Simulation summary

| Crystal | Case | Method | Remark | Result |
|---|---|---|---|---|
| 180° domain wall on the (10-10) plane in wurtzite LiI | IDB* polarity boundary, zigzag orientation | LDA on r2SCAN+rVV10 geometries | not checked against measurements | σDW 29.1 mJ/m²; domain-wall sideways-motion barrier per unit area (entire wall advancing one step) 66.9 mJ/m² |
| gaseous C3F3 | name: trifluoropropargyl radical | ωB97M-V//ωB97X-D3(BJ) | - | C 2p character of the excess-electron orbital in the relaxed anion 59 %; C 2s character of the excess-electron orbital in the relaxed anion 22 %; F 2p character of the excess-electron orbital in the relaxed anion 13 %; weight of the relaxed anion's excess-electron orbital outside the span of the occupied free-atom shells 5 %; r_rms of the extra electron's orbital in the relaxed anion 1.6 Å |